Simulation summary

compound  space group  case  method  result
Ni3InSnS2  R-3m  119Sn Mössbauer spectrum  r²SCAN  δ$_{IS}$ (Sn, rel. to CaSnO$_{3}$ or SnO$_{2}$) 2.45 mm/s; nuclear quadrupole splitting of Sn 2.23 mm/s; electric field gradient V$_{zz}$ at Sn -26.9 ×10²¹ V/m²; tin electric field gradient (EFG) asymmetry parameter 0.00
rubidium barium tin oxide (Rb$_{2}$BaSnO$_{4}$)  #82  119Sn Mössbauer effect  r²SCAN  δ$_{IS}$ (Sn, rel. to CaSnO$_{3}$ or SnO$_{2}$) 0.60 mm/s; nuclear quadrupole splitting of Sn -0.70 mm/s; electric field gradient V$_{zz}$ at Sn 8.40 ×10²¹ V/m²; tin electric field gradient (EFG) asymmetry parameter 0.00
Ga3Sn  I4/mmm  119Sn Mössbauer spectrum  r²SCAN  δ$_{IS}$ (Sn, rel. to CaSnO$_{3}$ or SnO$_{2}$) 2.61 mm/s; nuclear quadrupole splitting of Sn -0.65 mm/s; electric field gradient V$_{zz}$ at Sn 7.83 ×10²¹ V/m²; tin electric field gradient (EFG) asymmetry parameter 0.00
Sr-Pd-Sn compound Sr$_{2}$Pd$_{5}$Sn$_{4}$  #69  119Sn Mössbauer effect  r²SCAN  δ$_{IS}$ (Sn, rel. to CaSnO$_{3}$ or SnO$_{2}$) 1.85 mm/s; nuclear quadrupole splitting of Sn 1.38 mm/s; electric field gradient V$_{zz}$ at Sn -15.7 ×10²¹ V/m²; tin electric field gradient (EFG) asymmetry parameter 0.63
InSn2Te3  Immm  119Sn Mössbauer spectrum  r2SCAN+rVV10  δ$_{IS}$ (Sn, rel. to CaSnO$_{3}$ or SnO$_{2}$) 3.41 mm/s; nuclear quadrupole splitting of Sn -0.04 mm/s; electric field gradient V$_{zz}$ at Sn 0.49 ×10²¹ V/m²; tin electric field gradient (EFG) asymmetry parameter 0.12
ordered Hf$_{2}$Sn$_{0.5}$Ge$_{0.5}$  #124  119Sn Mössbauer effect  r²SCAN  δ$_{IS}$ (Sn, rel. to CaSnO$_{3}$ or SnO$_{2}$) 1.67 mm/s; nuclear quadrupole splitting of Sn -1.38 mm/s; electric field gradient V$_{zz}$ at Sn 16.7 ×10²¹ V/m²; tin electric field gradient (EFG) asymmetry parameter 0.00
Sc-Pt-Sn compound ScPt$_{2}$Sn  #63  119Sn Mössbauer effect  r²SCAN  δ$_{IS}$ (Sn, rel. to CaSnO$_{3}$ or SnO$_{2}$) 1.69 mm/s; nuclear quadrupole splitting of Sn -1.07 mm/s; electric field gradient V$_{zz}$ at Sn 13.0 ×10²¹ V/m²; tin electric field gradient (EFG) asymmetry parameter 0.03
SnFeNi2O6  R3, rhombohedral  119Sn Mössbauer spectrum  r²SCAN  δ$_{IS}$ (Sn, rel. to CaSnO$_{3}$ or SnO$_{2}$) 0.30 mm/s; nuclear quadrupole splitting of Sn -0.39 mm/s; electric field gradient V$_{zz}$ at Sn 4.75 ×10²¹ V/m²; tin electric field gradient (EFG) asymmetry parameter 0.00
gold tin antimonide (Au$_{8}$SnSb$_{2}$)  #2  119Sn Mössbauer effect  r²SCAN  δ$_{IS}$ (Sn, rel. to CaSnO$_{3}$ or SnO$_{2}$) 2.38 mm/s; nuclear quadrupole splitting of Sn -0.88 mm/s; electric field gradient V$_{zz}$ at Sn 9.93 ×10²¹ V/m²; tin electric field gradient (EFG) asymmetry parameter 0.64
scandium manganese tin germanide (ScMn$_{6}$Sn$_{2}$Ge$_{4}$)  #191  119Sn Mössbauer effect  r²SCAN  δ$_{IS}$ (Sn, rel. to CaSnO$_{3}$ or SnO$_{2}$) 1.75 mm/s; nuclear quadrupole splitting of Sn 0.46 mm/s; electric field gradient V$_{zz}$ at Sn -5.51 ×10²¹ V/m²; tin electric field gradient (EFG) asymmetry parameter 0.00
Ag-Au-Sn compound Ag$_{2}$Au$_{2}$Sn  #127  119Sn Mössbauer effect  r²SCAN  δ$_{IS}$ (Sn, rel. to CaSnO$_{3}$ or SnO$_{2}$) 2.47 mm/s; nuclear quadrupole splitting of Sn -0.74 mm/s; electric field gradient V$_{zz}$ at Sn 8.96 ×10²¹ V/m²; tin electric field gradient (EFG) asymmetry parameter 0.00
C$_{20}$H$_{36}$Sn$_{2}$  #2  119Sn Mössbauer effect  r2SCAN+rVV10  δ$_{IS}$ (Sn, rel. to CaSnO$_{3}$ or SnO$_{2}$) 1.33 mm/s; nuclear quadrupole splitting of Sn -0.97 mm/s; electric field gradient V$_{zz}$ at Sn 11.4 ×10²¹ V/m²; tin electric field gradient (EFG) asymmetry parameter 0.40
Mg-Pd-Sn compound Mg$_{2}$Pd$_{2}$Sn  #71  119Sn Mössbauer effect  r²SCAN  δ$_{IS}$ (Sn, rel. to CaSnO$_{3}$ or SnO$_{2}$) 1.84 mm/s; nuclear quadrupole splitting of Sn -2.04 mm/s; electric field gradient V$_{zz}$ at Sn 22.6 ×10²¹ V/m²; tin electric field gradient (EFG) asymmetry parameter 0.75
Ti-Ta-Sn compound Ti$_{2}$TaSn  #63  119Sn Mössbauer effect  r²SCAN  δ$_{IS}$ (Sn, rel. to CaSnO$_{3}$ or SnO$_{2}$) 1.47 mm/s; nuclear quadrupole splitting of Sn 0.14 mm/s; electric field gradient V$_{zz}$ at Sn -1.54 ×10²¹ V/m²; tin electric field gradient (EFG) asymmetry parameter 0.72
CaSnO3  Pnma  119Sn Mössbauer spectrum  r²SCAN  δ$_{IS}$ (Sn, rel. to CaSnO$_{3}$ or SnO$_{2}$) 0.07 mm/s; nuclear quadrupole splitting of Sn 0.15 mm/s; electric field gradient V$_{zz}$ at Sn -1.63 ×10²¹ V/m²; tin electric field gradient (EFG) asymmetry parameter 0.95
Sr3PdSn3Ge2  P-62m  119Sn Mössbauer spectrum  r²SCAN  δ$_{IS}$ (Sn, rel. to CaSnO$_{3}$ or SnO$_{2}$) 2.24 mm/s; nuclear quadrupole splitting of Sn 1.16 mm/s; electric field gradient V$_{zz}$ at Sn -13.8 ×10²¹ V/m²; tin electric field gradient (EFG) asymmetry parameter 0.27
Hf-V-Sn compound Hf$_{3}$V$_{8}$Sn  #156  119Sn Mössbauer effect  r²SCAN  δ$_{IS}$ (Sn, rel. to CaSnO$_{3}$ or SnO$_{2}$) 1.31 mm/s; nuclear quadrupole splitting of Sn 0.18 mm/s; electric field gradient V$_{zz}$ at Sn -2.11 ×10²¹ V/m²; tin electric field gradient (EFG) asymmetry parameter 0.24
Ce-Ni-Sn compound CeNi$_{5}$Sn  #194  119Sn Mössbauer effect  r²SCAN  δ$_{IS}$ (Sn, rel. to CaSnO$_{3}$ or SnO$_{2}$) 1.58 mm/s; nuclear quadrupole splitting of Sn 0.88 mm/s; electric field gradient V$_{zz}$ at Sn -10.6 ×10²¹ V/m²; tin electric field gradient (EFG) asymmetry parameter 0.00
barium platinum tin antimonide (Ba$_{2}$Pt$_{6}$SnSb)  #12  119Sn Mössbauer effect  r²SCAN  δ$_{IS}$ (Sn, rel. to CaSnO$_{3}$ or SnO$_{2}$) 1.48 mm/s; nuclear quadrupole splitting of Sn 1.23 mm/s; electric field gradient V$_{zz}$ at Sn -14.8 ×10²¹ V/m²; tin electric field gradient (EFG) asymmetry parameter 0.22
potassium zinc tin selenide (K$_{2}$ZnSnSe$_{4}$)  #121  119Sn Mössbauer effect  r2SCAN+rVV10  δ$_{IS}$ (Sn, rel. to CaSnO$_{3}$ or SnO$_{2}$) 1.56 mm/s; nuclear quadrupole splitting of Sn 0.30 mm/s; electric field gradient V$_{zz}$ at Sn -3.65 ×10²¹ V/m²; tin electric field gradient (EFG) asymmetry parameter 0.00
Cu-Al-Sn compound Cu$_{6}$AlSn  #187  119Sn Mössbauer effect  r²SCAN  δ$_{IS}$ (Sn, rel. to CaSnO$_{3}$ or SnO$_{2}$) 1.47 mm/s; nuclear quadrupole splitting of Sn 0.06 mm/s
Ni2Pt2SnSi  P4mm  119Sn Mössbauer spectrum  r²SCAN  δ$_{IS}$ (Sn, rel. to CaSnO$_{3}$ or SnO$_{2}$) 1.41 mm/s; nuclear quadrupole splitting of Sn 0.56 mm/s; electric field gradient V$_{zz}$ at Sn -6.76 ×10²¹ V/m²; tin electric field gradient (EFG) asymmetry parameter 0.00
Zr5SnSi2  I4/mcm  119Sn Mössbauer spectrum  r²SCAN  δ$_{IS}$ (Sn, rel. to CaSnO$_{3}$ or SnO$_{2}$) 1.63 mm/s; nuclear quadrupole splitting of Sn -0.32 mm/s; electric field gradient V$_{zz}$ at Sn 3.89 ×10²¹ V/m²; tin electric field gradient (EFG) asymmetry parameter 0.00
strontium platinum tin arsenide (Sr$_{2}$Pt$_{4}$SnAs$_{3}$)  #115  119Sn Mössbauer effect  r²SCAN  δ$_{IS}$ (Sn, rel. to CaSnO$_{3}$ or SnO$_{2}$) 1.91 mm/s; nuclear quadrupole splitting of Sn 1.26 mm/s; electric field gradient V$_{zz}$ at Sn -15.2 ×10²¹ V/m²; tin electric field gradient (EFG) asymmetry parameter 0.00
scandium titanium tin nitride (Sc$_{2}$Ti$_{2}$Sn$_{2}$N)  #139  119Sn Mössbauer effect  r²SCAN  δ$_{IS}$ (Sn, rel. to CaSnO$_{3}$ or SnO$_{2}$) 1.80 mm/s; nuclear quadrupole splitting of Sn 0.18 mm/s; electric field gradient V$_{zz}$ at Sn -2.23 ×10²¹ V/m²; tin electric field gradient (EFG) asymmetry parameter 0.09
La-Pd-Sn compound LaPd$_{5}$Sn  #123  119Sn Mössbauer effect  r²SCAN  δ$_{IS}$ (Sn, rel. to CaSnO$_{3}$ or SnO$_{2}$) 1.62 mm/s; nuclear quadrupole splitting of Sn 0.22 mm/s; electric field gradient V$_{zz}$ at Sn -2.65 ×10²¹ V/m²; tin electric field gradient (EFG) asymmetry parameter 0.00
potassium actinium tin chloride (KAcSn$_{2}$Cl$_{8}$)  #2  119Sn Mössbauer effect  r2SCAN+rVV10  δ$_{IS}$ (Sn, rel. to CaSnO$_{3}$ or SnO$_{2}$) 3.93 mm/s; nuclear quadrupole splitting of Sn 1.15 mm/s; electric field gradient V$_{zz}$ at Sn -13.8 ×10²¹ V/m²; tin electric field gradient (EFG) asymmetry parameter 0.16
Y$_{6}$Sn$_{2}$SbSe$_{3}$  #12  119Sn Mössbauer effect  r2SCAN+rVV10  δ$_{IS}$ (Sn, rel. to CaSnO$_{3}$ or SnO$_{2}$) 1.88 mm/s; nuclear quadrupole splitting of Sn -0.03 mm/s
scandium titanium tin carbide (Sc$_{2}$TiSnC)  #123  119Sn Mössbauer effect  r²SCAN  δ$_{IS}$ (Sn, rel. to CaSnO$_{3}$ or SnO$_{2}$) 1.62 mm/s; nuclear quadrupole splitting of Sn 0.34 mm/s; electric field gradient V$_{zz}$ at Sn -4.16 ×10²¹ V/m²; tin electric field gradient (EFG) asymmetry parameter 0.00
tin antimonide (SnSb)  #107  119Sn Mössbauer effect  r2SCAN+rVV10  δ$_{IS}$ (Sn, rel. to CaSnO$_{3}$ or SnO$_{2}$) 2.46 mm/s; nuclear quadrupole splitting of Sn 0.32 mm/s; electric field gradient V$_{zz}$ at Sn -3.87 ×10²¹ V/m²; tin electric field gradient (EFG) asymmetry parameter 0.00
Sc-Ni-Ru-Sn compound ScNiRuSn  #216  119Sn Mössbauer effect  r²SCAN  δ$_{IS}$ (Sn, rel. to CaSnO$_{3}$ or SnO$_{2}$) 1.27 mm/s; nuclear quadrupole splitting of Sn 0.00 mm/s
Ba3Pd9Sn2  Immm  119Sn Mössbauer spectrum  r²SCAN  δ$_{IS}$ (Sn, rel. to CaSnO$_{3}$ or SnO$_{2}$) 1.73 mm/s; nuclear quadrupole splitting of Sn -1.12 mm/s; electric field gradient V$_{zz}$ at Sn 12.6 ×10²¹ V/m²; tin electric field gradient (EFG) asymmetry parameter 0.68